First-principles data

Compound; Symmetry; System; Theory; Remark; Result
HgInTeI; P3m1, No. 156; +1.6% biaxial strain in (0001), no Poisson relaxation; MACE-MPA-0+D3(BJ) (machine-learned potential); -; "strain energy E_s 2.915 meV atom⁻¹; average in-plane stress (σ_xx + σ_yy)/2 (tensile > 0) 0.772 GPa"
Sn4SiCGe4; P1, No. 1; ε_biax = +1% in the (001) plane; GFN1-xTB (tight binding); -; "strain energy E_s 1.663 meV atom⁻¹; average in-plane stress (σ_xx + σ_yy)/2 (tensile > 0) 1.154 GPa"
BaSrY2O5; P-1, No. 2; +1.5% biaxial strain in (001), no Poisson relaxation; PET-OMat-S (machine-learned potential); -; "strain energy E_s 5.040 meV atom⁻¹; average in-plane stress (σ_xx + σ_yy)/2 (tensile > 0) 3.051 GPa"
Ru2Ir9Co; P4/mmm, No. 123; ε_biax = +0.5% in the (100) plane; SevenNet-l3i5 (machine-learned potential); -; "strain energy E_s 0.785 meV atom⁻¹; average in-plane stress (σ_xx + σ_yy)/2 (tensile > 0) 1.719 GPa"
ordered In0.5Ga0.5P; P3m1, No. 156; ε_biax = -0.75% in the (0001) plane; PET-OMat-S (machine-learned potential); -; "strain energy E_s 1.333 meV atom⁻¹; average in-plane stress (σ_xx + σ_yy)/2 (tensile > 0) -1.173 GPa"
Y4Rh3Pt; P4/mmm, No. 123; ε_biax = +3% in the (110) plane; PBEsol; doubtful; strain energy E_s 17.43 meV atom⁻¹
WTiS2Se2; P-6m2, No. 187; +2.4% biaxial strain in (0001), no Poisson relaxation; r2SCAN+D3(BJ); -; "strain energy E_s 15.45 meV atom⁻¹; average in-plane stress (σ_xx + σ_yy)/2 (tensile > 0) 5.120 GPa"
K2NiF4-type Ca2GeO4; -; uniaxially strained by +0.5% along [110]; r2SCAN; -; "strain energy E_s 0.153 meV atom⁻¹; axial stress under uniaxial loading (tensile positive) 1.142 GPa"
Ag4WO5; I4/m; -1% biaxial strain in the (001) plane; r2SCAN; -; "strain energy E_s 1.476 meV atom⁻¹; average in-plane stress (σ_xx + σ_yy)/2 (tensile > 0) -1.375 GPa"
PdSBr; C2/m; +3% biaxial strain in the (001) plane; vdW-DF-cx; -; "strain energy E_s 8.744 meV atom⁻¹; average in-plane stress (σ_xx + σ_yy)/2 (tensile > 0) 2.008 GPa"
GeSiCSn; I212121, No. 24; uniaxially strained by +1% along [010]; PBEsol; -; "strain energy E_s 0.742 meV atom⁻¹; axial stress under uniaxial loading (tensile positive) 1.391 GPa"
MgZnO2; Cm; +1.6% biaxial strain in the (001) plane, other dimensions held; r2SCAN; -; "strain energy E_s 5.562 meV atom⁻¹; average in-plane stress (σ_xx + σ_yy)/2 (tensile > 0) 4.682 GPa"